## In$_2$AlSb$_2$As (space group P3m1), +1.2% biaxial strain in the (0001) plane
GGA-PBEsol results
lowest q = 0 optical phonon frequency ν$_{opt}$ (minus sign if imaginary): 32.24 cm^-1

## Ruddlesden-Popper Sr$_2$ZrO$_4$ (space group I4/mmm)
GGA-PBEsol results
lowest q = 0 optical phonon frequency ν$_{opt}$ (minus sign if imaginary): -47.14 cm^-1

## Pd$_3$P$_2$S$_8$ (space group P-3m1), -1.5% uniaxial strain along [1-100]
PBE+D3(BJ) results
lowest q = 0 optical phonon frequency ν$_{opt}$ (minus sign if imaginary): 78.14 cm^-1
direction-averaged optical dielectric constant: 7.299
directionally averaged long-wavelength refractive index: 2.702

## La5Pb3Cl (space group P63/mcm)
PET-OMat-S (machine-learned potential) results
lowest q = 0 optical phonon frequency ν$_{opt}$ (minus sign if imaginary): 36.22 cm^-1

## Al$_2$AsNO$_8$ (space group P222)
SevenNet-0+D3(BJ) (machine-learned potential) results
lowest q = 0 optical phonon frequency ν$_{opt}$ (minus sign if imaginary): 61.66 cm^-1

## CsNSe (space group Amm2)
GGA-PBEsol results
lowest q = 0 optical phonon frequency ν$_{opt}$ (minus sign if imaginary): 62.92 cm^-1

## K$_2$PtSi$_2$ (space group P-3m1)
PET-MAD-S 1.6 (machine-learned potential) results
lowest q = 0 optical phonon frequency ν$_{opt}$ (minus sign if imaginary): 22.93 cm^-1

## rutile MgF$_2$, -3.6% biaxial strain in the (001) plane
GGA-PBEsol results
lowest q = 0 optical phonon frequency ν$_{opt}$ (minus sign if imaginary): 41.18 cm^-1
direction-averaged optical dielectric constant: 2.058
directionally averaged long-wavelength refractive index: 1.435
n$_e$ − n$_o$: 0.021
observed: unstrained MgF2 (P42/mnm): size of the birefringence 0.012 (single crystal, green light, optically positive); unstrained MgF2 (rutile, P42/mnm): electronic permittivity 1.9, refractive index 1.378

## Ge$_2$Si (space group I-4m2), +1% biaxial strain in the (110) plane
Tersoff (force field) results
lowest q = 0 optical phonon frequency ν$_{opt}$ (minus sign if imaginary): 135.8 cm^-1

## Sb$_2$Te$_3$ (space group R-3m), -1.5% biaxial strain in the (0001) plane
CHGNet 0.3.0+D3(BJ) (machine-learned potential) results
lowest q = 0 optical phonon frequency ν$_{opt}$ (minus sign if imaginary): 16.08 cm^-1

## Rb$_2$NiTe$_2$ (space group Immm)
PET-MAD-S 1.6 (machine-learned potential) results
lowest q = 0 optical phonon frequency ν$_{opt}$ (minus sign if imaginary): 43.99 cm^-1

## TiSiO$_4$ (space group F-43m)
GGA-PBE results
lowest q = 0 optical phonon frequency ν$_{opt}$ (minus sign if imaginary): 21.37 cm^-1
direction-averaged optical dielectric constant: 2.600
directionally averaged long-wavelength refractive index: 1.612
n$_e$ − n$_o$: 0.000

## CsLiNb$_2$O$_6$ (space group P4/mmm)
GGA-PBEsol results
lowest q = 0 optical phonon frequency ν$_{opt}$ (minus sign if imaginary): -258.6 cm^-1
direction-averaged optical dielectric constant: 7.008
directionally averaged long-wavelength refractive index: 2.647

## In$_3$GaSe$_4$ (space group Cmmm), on the lattice of In3GaTe4
r²SCAN results
lowest q = 0 optical phonon frequency ν$_{opt}$ (minus sign if imaginary): -110.9 cm^-1

## Zn2GaIn3O8 (space group Cm)
SevenNet-l3i5 (machine-learned potential) results
lowest q = 0 optical phonon frequency ν$_{opt}$ (minus sign if imaginary): 74.16 cm^-1

## Nb2W2CN3 (space group Cmmm)
PET-MAD-S 1.6 (machine-learned potential) results
lowest q = 0 optical phonon frequency ν$_{opt}$ (minus sign if imaginary): -96.39 cm^-1

## ZnCu$_3$O$_4$ (space group I4mm)
PBE+D3(BJ) results
lowest q = 0 optical phonon frequency ν$_{opt}$ (minus sign if imaginary): 94.21 cm^-1

## high quartz (SiO$_2$), +1% biaxial strain in the (0001) plane
GGA-PBEsol results
lowest q = 0 optical phonon frequency ν$_{opt}$ (minus sign if imaginary): -47.55 cm^-1

## cubic BaTiO$_3$, at 4 GPa
MACE-MPA-0 (machine-learned potential) results
lowest q = 0 optical phonon frequency ν$_{opt}$ (minus sign if imaginary): -192.2 cm^-1

## Ta3Zr2C5 (space group I4/mmm)
PET-MAD-S 1.6 (machine-learned potential) results
lowest q = 0 optical phonon frequency ν$_{opt}$ (minus sign if imaginary): 77.12 cm^-1

## Li$_2$TaSbO$_6$ (space group R-3)
PET-OMat-S (machine-learned potential) results
lowest q = 0 optical phonon frequency ν$_{opt}$ (minus sign if imaginary): -76.60 cm^-1

## SrZnSi3 (space group I4mm)
GGA-PBE results
lowest q = 0 optical phonon frequency ν$_{opt}$ (minus sign if imaginary): 106.2 cm^-1

## parascandolaite (KMgF$_3$)
r2SCAN+D3(BJ)-ATM results
lowest q = 0 optical phonon frequency ν$_{opt}$ (minus sign if imaginary): 164.4 cm^-1
direction-averaged optical dielectric constant: 2.030
directionally averaged long-wavelength refractive index: 1.425
n$_e$ − n$_o$: 0.000
observed: electronic permittivity 2.04 (cubic perovskite), refractive index 1.404 (at 632.8 nm)

## Al2PbSnO6 (space group P4/mmm)
SevenNet-l3i5 (machine-learned potential) results
lowest q = 0 optical phonon frequency ν$_{opt}$ (minus sign if imaginary): -232.0 cm^-1